First-principles data

C on Si's site next to a vacancy of Si in 3C-SiC in F-43m (3C polytype, charge -1, Cs symmetry) was studied in HSE06 at r2SCAN's lattice, where its d_min(C–C) at the defect equals 1.570 Å.
Within HSE06 at r2SCAN's lattice, substitutional B complexed with a C self-interstitial in diamond (C) (charge 0, C1 but nearly Cs symmetry) is found to have a d_min(C–C) at the defect of 1.254 Å and a mean B–C distance (defect B to 3 C neighbours) of 1.559 Å.
A C atom (bonded to 2 C and Si) of intact adsorbed SiPh(OMe)3 on amorphous Al2O3 with 7.2 OH per nm² (coverage 0.45 per nm²) was studied in r2SCAN+rVV10 (remark: one small patch, and a learned potential made the glass; the surface is metastable, as it has a lower form), where its d(C–C) equals 1.40 Å, its bond length d(C-Si) equals 1.84 Å and its Δz above the uppermost heavy atom of the adsorbate-free surface equals 1.3 Å.